Na2Sn(OH)6 [R-3] by r2SCAN+rVV10 -> shear modulus 24.1 GPa, Young's modulus 59.4 GPa, Poisson ratio 0.23, density 3.19 g/cm³, hydrostatic bulk modulus 36.3 GPa, universal anisotropy index 0.48; vs observed: density 3.03 g/cm³ (given as specific gravity)